Co(Me-amd)2 adsorbed on Co/Si-terminated CoSi(100), Me-amd: N,N'-dimethylacetamidinate / r2SCAN+rVV10//rev-vdW-DF2 (remark: the same calculation in rev-vdW-DF2 missed its lab check on binding energies; the energy of spin polarization is rev-vdW-DF2's; may be bound too weakly, as this method favours another spin; the slab's lower magnetic state isn't used) / harmonic ΔG_ads at 200 °C, 10 Pa: -3.00 eV / harmonic ΔG_ads at 300 °C, 10 Pa: -2.61 eV / harmonic ΔG_ads at 400 °C, 10 Pa: -2.22 eV